Computed values

[DFT (PBEsol)] orthorhombic MnFePt₂ (Pmmm, orthorhombic) (remark: not the ground state): density of states within about 0.2 eV of the Fermi level = 0.885 states/eV per atom, mean Fermi velocity = 3.436 10⁵ m/s, spin polarisation near the Fermi level = -37.01 %, largest spin moment on one atom = 3.507 μB
[DFT-LDA] tetragonal MoSiC₂ (P4̄m2, tetragonal), biaxial ε_∥ = +2%, (001) plane: density of states within about 0.2 eV of the Fermi level = 0.645 states/eV per atom, mean Fermi velocity = 4.024 10⁵ m/s, mean in-plane stress, positive in tension = 5.329 GPa
[DFT (PBE)] Co2PtSi6 (Immm): density of states within about 0.2 eV of the Fermi level = 0.301 states/eV per atom
[DFT (PBE)] InGaBi2 (P4/mmm): density of states within about 0.2 eV of the Fermi level = 0.537 states/eV per atom, mean Fermi velocity = 9.634 10⁵ m/s
[PBE+U] Mn3Fe2O5 (R-3m): density of states within about 0.2 eV of the Fermi level = 0.368 states/eV per atom, spin polarisation near the Fermi level = -98.61 %, largest spin moment on one atom = 4.601 μB
[revPBE] hexagonal HfCo₃P₂ (P6/mmm, hexagonal): density of states within about 0.2 eV of the Fermi level = 0.834 states/eV per atom, spin polarisation near the Fermi level = 33.98 %, largest spin moment on one atom = 0.298 μB
[LAK] orthorhombic Hf₄ZrCN₄ (Imm2, orthorhombic), biaxial ε_∥ = -2.4%, (001) plane: density of states within about 0.2 eV of the Fermi level = 0.261 states/eV per atom
[DFT (PBE)] Tl3Mg (P63/mmc) (remark: doubtful): density of states within about 0.2 eV of the Fermi level = 0.483 states/eV per atom
[DFT (r2SCAN)] cubic HfB (Fm3̄m, cubic), constrained to the HfC lattice: density of states within about 0.2 eV of the Fermi level = 0.464 states/eV per atom, mean Fermi velocity = 7.762 10⁵ m/s, shear modulus (Hill average) = 124.5 GPa, Young's modulus (Hill average) = 324.9 GPa, elastic constant C11 = 626.6 GPa, elastic constant C12 = 104.4 GPa
[DFT (r2SCAN)] orthorhombic ordered W₀.₅Mo₀.₅ (Amm2, orthorhombic), under uniaxial strain of -0.75% in the [010] direction: density of states within about 0.2 eV of the Fermi level = 0.480 states/eV per atom
[DFT (r2SCAN)] CdHfBi2 (R-3m): density of states within about 0.2 eV of the Fermi level = 0.363 states/eV per atom, mean Fermi velocity = 7.928 10⁵ m/s
[DFT (PBEsol)] rhombohedral LuFe₂O₄ (R3̄m, rhombohedral), moments aligned ferromagnetically: density of states within about 0.2 eV of the Fermi level = 0.503 states/eV per atom, spin polarisation near the Fermi level = -90.12 %, largest spin moment on one atom = 3.502 μB
[MS2] beta-tin Si (I41/amd) (remark: doubtful: it relaxed to a cell whose proportions differ from the given one's by over 8%): density of states within about 0.2 eV of the Fermi level = 0.319 states/eV per atom, mean Fermi velocity = 12.72 10⁵ m/s
[PW91] tetragonal AgCuGa (I4mm, tetragonal): density of states within about 0.2 eV of the Fermi level = 0.240 states/eV per atom, mean Fermi velocity = 11.30 10⁵ m/s
[DFT (PBE)] monoclinic AuBiSe₄ (P2/m, monoclinic): density of states within about 0.2 eV of the Fermi level = 0.167 states/eV per atom
[DFT (r2SCAN)] hexagonal HgGa₅ (P6̄m2, hexagonal): density of states within about 0.2 eV of the Fermi level = 0.366 states/eV per atom
[DFT (PBE)] hexagonal AgZn₃ (P6̄m2, hexagonal), biaxial ε_∥ = +3.6%, (0001) plane (remark: doubtful): density of states within about 0.2 eV of the Fermi level = 0.259 states/eV per atom, mean Fermi velocity = 10.48 10⁵ m/s, energy relative to the unstrained cell = 13.20 meV/atom, mean in-plane stress, positive in tension = 3.655 GPa
[DFT (PBE)] tetragonal K₂PdF₄ (I4/mmm, tetragonal): density of states within about 0.2 eV of the Fermi level = 0.243 states/eV per atom
[PBEsol+SOC] hexagonal LaGa₂ (P6/mmm, hexagonal): density of states within about 0.2 eV of the Fermi level = 0.563 states/eV per atom, mean Fermi velocity = 4.488 10⁵ m/s
[DFT (r2SCAN)] SbNbTe4 (P-6m2), at 4 GPa: density of states within about 0.2 eV of the Fermi level = 0.782 states/eV per atom
[WC] orthorhombic ordered W₀.₅Mo₀.₅N (Pmm2, orthorhombic), under uniaxial strain of -0.75% in the [100] direction: density of states within about 0.2 eV of the Fermi level = 0.519 states/eV per atom, mean Fermi velocity = 5.405 10⁵ m/s
[DFT-LDA] hexagonal ZrRuSi (P6̄2m, hexagonal), under an applied pressure of 3 GPa: density of states within about 0.2 eV of the Fermi level = 0.439 states/eV per atom
[PBE+D3(BJ)] orthorhombic AlB₄As₅ (Fmm2, orthorhombic): density of states within about 0.2 eV of the Fermi level = 0.243 states/eV per atom
[DFT (PBEsol)] monoclinic MnCoAs₄ (P2/m, monoclinic), biaxial ε_∥ = -2%, (001) plane: density of states within about 0.2 eV of the Fermi level = 0.364 states/eV per atom, spin polarisation near the Fermi level = -54.76 %, largest spin moment on one atom = 0.578 μB, energy relative to the unstrained cell = 13.86 meV/atom, mean in-plane stress, positive in tension = -7.740 GPa